adsorbate-free Ta(110), reaction MoF6 → MoF5* + F* (dissociative adsorption), slab model with a 1.23 nm² lateral cell by r2SCAN+rVV10 (remark: not checked against measurements; other bonds change too; the path was followed in a higher electronic state) => energy of reaction, from isolated reactants to product -4.22 eV
ZB GaAs, boron interstitial, defect charge of -1 by DFT-HSE06 (remark: from a small supercell, whose images affect the defect strongly) => boron–gallium separation for the 3rd to 4th closest neighbouring gallium atoms 3.21 angstrom, B–Ga stretching force constant for the 3rd to 4th nearest Ga atoms 0.3 eV/Å²
HfAl3 (I4/mmm), free-standing (112) slab, 1.17 nm thick,, D0_22, 5 atomic layers thick, T = 300 K, transport along [1-10] by PBEsol + non-self-consistent spin-orbit coupling on rescaled r2SCAN geometries (remark: not checked against measurements) => ballistic-limit G/W 5.10 G₀/nm, Sharvin conductance per unit area 0.337 ×10¹⁵ S/m², ballistic conductance per unit area normalised by its bulk value 0.738, ratio of electrical conductivity to that of the bulk for a common constant relaxation time 0.429
adsorbate-free Al(111), N atom (bonded to N, and to 3 Al of the surface) of intact adsorbed N2O, adsorbed at an areal density of 0.91/nm² by r2SCAN ΔSCF on r2SCAN+rVV10 geometries (remark: its lab check passed, but had no case like this; at best metastable, as a reacted form is lower) => EB(N 1s) (EF = 0, calibrated to one experimental line) 397.95 eV